Simulation summary

compound; system; functional; remark; result
gaseous WCl3(NH2); name: amidotrichlorotungsten; ωB97X-D3(BJ); -; "shortest W-Cl distance (center to ligand) 2.266 Å; longest W-Cl distance (center to ligand) 2.274 Å; W-N distance 1.912 Å; smallest Cl-W-Cl angle 107 degrees; largest Cl-W-Cl angle 116 degrees; smallest Cl-W-N angle 95 degrees"
gaseous WCl5(NCO)⁻; doublet, anion of: pentachloro(isocyanato)tungsten; ωB97X-D3(BJ); -; "shortest W-Cl distance (center to ligand) 2.304 Å; longest W-Cl distance (center to ligand) 2.343 Å; W-N distance 1.970 Å; smallest Cl-W-Cl angle 90 degrees; largest Cl-W-Cl angle 178 degrees; smallest Cl-W-N angle 89 degrees"
gaseous WCl5(OH2)⁺; singlet, cation of: aquapentachlorotungsten; ωB97X-D3(BJ); a structure keeps a stray imaginary mode; "shortest W-Cl distance (center to ligand) 2.170 Å; longest W-Cl distance (center to ligand) 2.241 Å; W-O distance 2.260 Å; smallest Cl-W-Cl angle 89 degrees; largest Cl-W-Cl angle 169 degrees; smallest Cl-W-O angle 79 degrees"